## CuAu-ordered In0.5Ga0.5P, biaxially strained by +2% in the (001) plane
PET-OMat-S (machine-learned potential) results
strain energy per atom: 5.794 meV atom⁻¹
mean in-plane stress σ∥ (positive = tensile): 1.909 GPa

## C2SiTi in P3m1, -2.4% uniaxial strain parallel to [1-100]
DFT-PBE results
strain energy per atom: 6.038 meV atom⁻¹
uniaxial tensile stress (negative in compression): -6.717 GPa

## Ba3O9SnTi2 in Pmm2, -0.8% uniaxial strain parallel to [100]
SevenNet-0 (machine-learned potential) results
strain energy per atom: 0.563 meV atom⁻¹
uniaxial tensile stress (negative in compression): -1.631 GPa

## ordered Sn0.75Si0.25O2 in Pmmm, biaxially strained by -2% in the (010) plane
rigid-ion Morse (force field) results
strain energy per atom: 14.12 meV atom⁻¹
mean in-plane stress σ∥ (positive = tensile): -10.61 GPa

## ordered InP0.8As0.2 in R3m, biaxially strained by -3% in the (0001) plane
DFT-PBE results
strain energy per atom: 19.95 meV atom⁻¹
mean in-plane stress σ∥ (positive = tensile): -4.081 GPa

## Hf2NiCu in Amm2, +0.8% biaxial strain in the (010) plane
PET-OMat-S (machine-learned potential) results
strain energy per atom: 1.191 meV atom⁻¹
mean in-plane stress σ∥ (positive = tensile): 1.381 GPa

## Na2CaOF2 in P4/mmm, -0.5% uniaxial strain along [001]
DFT-PBE results
strain energy per atom: 0.157 meV atom⁻¹
uniaxial tensile stress (negative in compression): -0.676 GPa

## AlKTe2 in I4/mcm, +2% equibiaxial strain in (001), other strain components zero
BLYP+D3 results
strain energy per atom: 4.224 meV atom⁻¹
mean in-plane stress σ∥ (positive = tensile): 0.896 GPa

## AuLiSb in P4/nmm, biaxially strained by -3% in the (100) plane
MACE-MPA-0 (machine-learned potential) results
strain energy per atom: 9.662 meV atom⁻¹
mean in-plane stress σ∥ (positive = tensile): -2.441 GPa

## PtRu in P4/mmm, biaxially strained by +1.6% in the (001) plane
DFT (LDA) results
remark: doubtful
strain energy per atom: 10.24 meV atom⁻¹

## CsAg2In2As3 in P-4m2, -0.75% biaxial strain in the (001) plane
SevenNet-0 (machine-learned potential) results
strain energy per atom: 0.335 meV atom⁻¹
mean in-plane stress σ∥ (positive = tensile): -0.246 GPa

## ordered Cd0.25Zn0.75S in P3m1, +2.4% uniaxial strain parallel to [1-100]
Stillinger-Weber (force field) results
strain energy per atom: 3.712 meV atom⁻¹
uniaxial tensile stress (negative in compression): 2.439 GPa

## Ga7AlP3As5 in Cm, +3% uniaxial strain along [001]
GFN1-xTB (tight binding) results
strain energy per atom: 5.520 meV atom⁻¹
uniaxial tensile stress (negative in compression): 2.558 GPa

## InGaS3 in R-3, +0.75% uniaxial strain along [0001]
r²SCAN+D3(BJ) results
strain energy per atom: 0.418 meV atom⁻¹
uniaxial tensile stress (negative in compression): 0.899 GPa

## TaNb2TiCo8 in P3m1, +1% uniaxial strain along [0001]
PET-OMat-S (machine-learned potential) results
strain energy per atom: 1.096 meV atom⁻¹
uniaxial tensile stress (negative in compression): 2.728 GPa

## Ag5CuSn2 in Pmm2, biaxially strained by -3% in the (001) plane
MACE-MPA-0 (machine-learned potential) results
strain energy per atom: 8.932 meV atom⁻¹
mean in-plane stress σ∥ (positive = tensile): -2.641 GPa

## marcasite-type As2Os, biaxially strained by +1.5% in the (010) plane
MACE-MPA-0 (machine-learned potential) results
strain energy per atom: 9.102 meV atom⁻¹
mean in-plane stress σ∥ (positive = tensile): 5.550 GPa

## ordered Ga1.5Al0.5O3 in Cm, -1.2% uniaxial strain parallel to [010]
PET-OMAD-S (machine-learned potential) results
strain energy per atom: 1.341 meV atom⁻¹
uniaxial tensile stress (negative in compression): -3.503 GPa

## GaIn2O6Sc in R3, biaxially strained by -2.4% in the (0001) plane
DFT-PBE results
strain energy per atom: 14.79 meV atom⁻¹
mean in-plane stress σ∥ (positive = tensile): -8.337 GPa

## Cu2InO4Sc in P-3m1, +2% uniaxial strain parallel to [1-100]
DFT-PBE results
strain energy per atom: 2.331 meV atom⁻¹
uniaxial tensile stress (negative in compression): 2.824 GPa

## ordered HgS0.5Se0.5 in P3m1, biaxially strained by -1.5% in the (0001) plane
Stillinger-Weber (force field) results
strain energy per atom: 3.764 meV atom⁻¹
mean in-plane stress σ∥ (positive = tensile): -1.529 GPa

## ordered Al1.5Ga0.5O3 in Cm, biaxially strained by -3% in the (010) plane
PET-MAD-S 1.6 (machine-learned potential) results
strain energy per atom: 24.05 meV atom⁻¹
mean in-plane stress σ∥ (positive = tensile): -13.63 GPa

## rhombohedral Sb in R-3m, +2.4% biaxial strain in the (0001) plane, other dimensions held
PET-OMat-S (machine-learned potential) results
strain energy per atom: 12.16 meV atom⁻¹
mean in-plane stress σ∥ (positive = tensile): 2.240 GPa

## MgZnO2 in I41/amd, -0.5% uniaxial strain along [100]
rigid-ion Morse (force field) results
strain energy per atom: 0.184 meV atom⁻¹
uniaxial tensile stress (negative in compression): -1.276 GPa

## 2H-tungsten(IV) selenide in P6_3/mmc, +2% equibiaxial strain in (0001), other strain components zero
DFT (LDA) results
strain energy per atom: 11.69 meV atom⁻¹
mean in-plane stress σ∥ (positive = tensile): 4.624 GPa

## Al2As2Ga2PSb in Aem2, biaxially strained by -1.5% in the (010) plane
MACE-MPA-0 (machine-learned potential) results
strain energy per atom: 4.711 meV atom⁻¹
mean in-plane stress σ∥ (positive = tensile): -2.117 GPa

## GeS2Se2Sn, freestanding sheet, uniaxial strain of -1.2% parallel to the shortest primitive vector
PET-OMAD-S (machine-learned potential) results
strain energy per atom: 1.045 meV atom⁻¹
σ2D (uniaxial, tensile positive): -0.751 N/m

## 21R-carborundum, +1.6% equibiaxial strain in (0001), other strain components zero
PET-MAD-S 1.6 (machine-learned potential) results
strain energy per atom: 9.042 meV atom⁻¹
mean in-plane stress σ∥ (positive = tensile): 8.447 GPa

## CuPt-ordered InP0.5As0.5, +1% uniaxial strain parallel to [0001]
GFN1-xTB (tight binding) results
strain energy per atom: 0.580 meV atom⁻¹
uniaxial tensile stress (negative in compression): 0.698 GPa

## BaCaTi2O6 in P4/mmm, +2% uniaxial strain along [001], other dimensions held
DFT-PBEsol results
strain energy per atom: 4.757 meV atom⁻¹
uniaxial tensile stress (negative in compression): 6.198 GPa

## CoNiSe2 in P-3m1, +2% equibiaxial strain in (0001), other strain components zero
PET-OMat-S (machine-learned potential) results
strain energy per atom: 8.501 meV atom⁻¹
mean in-plane stress σ∥ (positive = tensile): 4.286 GPa

## Bi2STe2 in R-3m, +3.6% equibiaxial strain in (0001), other strain components zero
PBE+D3(BJ) results
strain energy per atom: 23.31 meV atom⁻¹
mean in-plane stress σ∥ (positive = tensile): 3.142 GPa